Task: estimate the optB88-vdW result for a two-dimensional structure of 2H-tungsten ditelluride (P6_3/mmc) (layer number N = 1).
Answer: formation energy from the elements 0.12 eV atom⁻¹

Task: estimate the PBEsol result for ordered PbS0.5Se0.5 (R-3m).
Answer: volume per atom 26.9 Å^3/atom

Task: estimate the LDA result for Cl substituting for O (4-fold site) in NaCu7O4 (C2/m) (1 in 8) (remark: doubtful).
Answer: net spin magnetic moment per cell 0.000 μB and highest spin magnetic moment among all atomic sites 0.000 μB

Q: What does PBEsol give for tantalum pentoxide(010) surface (Cmmm) (13.0 Å thin film)?
A: The ionisation energy is 5.64 eV.

Task: estimate the r2SCAN result for SnPbGe2Si2 (Cm).
Answer: volume per atom 26.3 Å^3/atom

Q: What does r2SCAN give for Ta substituting for Zr (next to 4 S and 4 Se) in a sheet of ZrSeS2 (1 in 8) (remark: doubtful)?
A: The work function Φ is 4.98 eV.

Q: What does AM05 give for Si2GeC (P-4m2)?
A: The volume per atom is 14.8 Å^3/atom.

Task: estimate the r2SCAN result for CsCl-type GdCd(110) surface (21.0 Å thin film).
Answer: work function Φ 3.50 eV

Q: What does PW91 give for InGa2AlO6 (R3)?
A: The computed width of the largest electronic gap close to EF is 2.434 eV and the computed E_LUMO − E_HOMO is 2.434 eV.

Task: estimate the PBEsol result for HfW(100) surface (Cmmm) (6.7 Å thin film).
Answer: N(E) within ~0.2 eV of EF 1.474 states/eV per atom

Q: What does RPBE give for the (110) surface of MnAu2Al (Fm-3m) (9.0 Å film)?
A: The work function Φ is 4.46 eV.

Task: estimate the PBE result for Li at the Pd position (LiPd) in GdPd2P2 (I4/mmm) (1 out of 10).
Answer: N(E) within ~0.4 eV of EF 0.522 states/eV per atom, spin polarization P close to the Fermi level -43.69 %, net spin magnetic moment per cell 34.53 μB and highest spin magnetic moment among all atomic sites 6.891 μB

Task: estimate the PBEsol result for yttrium niobate (P2_1).
Answer: shortest interatomic distance d_min 1.906 Å

Q: What does PBE give for lanthanum yttrium sulfide (P3m1)?
A: The a is 4.522 Å and the lattice parameter c is 7.107 Å.

Task: estimate the PET-OMat-S (machine-learned potential) result for Sn at the Sb position (SnSb) in In3As2Sb (P3m1) (1 out of 4).
Answer: substitution energy E_sub 0.65 eV

Q: What does LDA give for zincblende cadmium telluride(110) surface (F-43m) (9.4 Å thin film)?
A: The CBM depth below vacuum is 4.10 eV.
When CdTe (zinc blende, F-43m) is measured, the electron affinity is 4.28 eV (300 K).